Simulation summary

formula  space group  case  method  remark  result
Ni<sub>2</sub>Si  Pnma  interstitial beryllium (Be<sub>i</sub>)  r2SCAN meta-GGA  not checked against measurements  solution energy of Be relative to bulk Be 2.19 eV
added Mg atom in a-ZrO<sub>2</sub>  -  charge +2, Fermi level at the gap centre, ⟨lowest-energy site⟩ averaged over the simulation cells  PBEsol on r2SCAN geometries  not checked against measurements; a learned potential made the glass  solution energy referenced to bulk Mg -3.75 eV; formation energy with μ_Mg set to the energy of an isolated Mg atom -5.46 eV
TaN  P-62m  V_Ta–P complex, symmetry-distinct Ta site of lowest energy, P–N coordination number 3, vacancy creation included, P2 gas and elemental Ta as reservoirs  PBEsol on rescaled r2SCAN geometries  not checked against measurements  solution energy E<sub>sol</sub> excluding zero-point energy 2.63 eV; solution energy E<sub>sol</sub> with r²SCAN ZPE 2.68 eV
Ni<sub>3</sub>Si  Pm-3m  chromium on the silicon site (CrSi), Δμ<sub>i</sub> ≤ 0 and vacancy E<sub>f</sub> ≥ 0 as the only bounds on the rich limits, no limits from other compounds  RPBE on r2SCAN geometries  not checked against measurements  heat of solution of bulk chromium at the Ni-rich limit 0.30 eV; heat of solution of bulk chromium at the Si-rich limit 2.00 eV
added Mo atom in a-ZrSiO<sub>4</sub>  -  charge +5, Fermi level at the gap centre, ⟨lowest-energy site⟩ averaged over the simulation cells  DD-PBE0 on r2SCAN geometries  not checked against measurements; a learned potential made the glass  formation energy with μ_Mo set to the energy of an isolated Mo atom -4.00 eV
added La atom in a-MgSiO<sub>3</sub>  -  charge state 0, averaged over the lowest-energy site in each cell  HSE06 on r2SCAN geometries  not checked against measurements; a learned potential made the glass; charge or spin leaves the guest in some cells; an electronic state is unsure; the glass settled further in some cells  formation energy with μ_La set to the energy of an isolated La atom -3.64 eV
IrAl  Pm-3m  zinc on the aluminum site (ZnAl)  PBEsol on r2SCAN geometries  not checked against measurements  Zn impurity formation energy, referenced to bulk Zn and bulk Al 0.87 eV
HfN  Fm-3m  lanthanum on the hafnium site (LaHf)  PBEsol on r2SCAN geometries  not checked against measurements  La impurity formation energy, referenced to bulk La and bulk Hf 2.15 eV
TiAlN<sub>2</sub>  I4<sub>1</sub>/amd  osmium on the nitrogen site (OsN), alloy with an ordered atomic arrangement  PBEsol on r2SCAN geometries  not checked against measurements  E<sub>sol</sub>(Os) vs. bulk Os and N<sub>2</sub> 10.24 eV
amorphous Y2Si2O7  -  one H2 molecule, at one cell's lowest site, centred 2.49 Å from the nearest atom of the undisturbed glass, closest contact H to O 2.18 Å  r2SCAN+rVV10  not checked against measurements; a learned potential made the glass  E<sub>sol</sub> (vs. free gas, < 0 if bound) -0.09 eV; ZPE correction to E<sub>sol</sub> 0.11 eV
TiSi<sub>2</sub>  Fddd  cadmium on the silicon site (CdSi), Δμ<sub>i</sub> ≤ 0 and vacancy E<sub>f</sub> ≥ 0 as the only bounds on the rich limits, no limits from other compounds  RPBE on r2SCAN geometries  not checked against measurements  heat of solution of bulk cadmium at the Ti-rich limit 1.51 eV; heat of solution of bulk cadmium at the Si-rich limit 2.28 eV
CoSi<sub>2</sub>  Fm-3m  scandium on the cobalt site (ScCo)  PBEsol on r2SCAN geometries  not checked against measurements  Sc impurity formation energy, referenced to bulk Sc and bulk Co 3.21 eV